DFT results

DFT-PBEsol predicts that Zr2PdZn2 in P4/mbm has a formation energy of -0.41 eV per atom.
r²SCAN+D3(BJ)-ATM predicts that Ti3AgS6 in R-3 has a formation energy of -1.43 eV per atom.
DFT-PBEsol predicts that MnPtFe10 in P1 (remark: doubtful) has a computed band gap of 0.00 eV.
DFT (r2SCAN) gives Co_Si (site 7 of 8) in Si8Ge5Sn3 in Cm (1 in 16) a lattice constant a of 17.65 Å, a lattice constant b of 3.945 Å, a lattice constant c of 13.35 Å, a mean distance from the doped site to its 4 nearest neighbours of 2.373 Å and a change in volume per atom of -1.540 %.
DFT-PBEsol gives Zr_Ta (site 3 of 4) in HfTa2WC4 in R3m (6.25% Zr) (remark: doubtful: the cells may differ in a second way, such as a distortion that only some of them made, so their differences needn't come from the stated change) a density of states within about 0.4 eV of the Fermi level of 0.286 states/eV per atom.
DFT (r2SCAN) predicts that the (1 0 0) MgZr2In surface in I4/mmm (4.4 Å film) has a surface energy of 1.43 J/m².
DFT (r2SCAN) gives V_Al^0 in GaAlBN3 in Cc (36-atom cell) a net spin moment of the cell of 3 μB and a largest spin moment on one atom of 0.543 μB.
DFT-PBEsol gives Rb2HOBr in P21/m a computed smallest direct gap of 3.446 eV.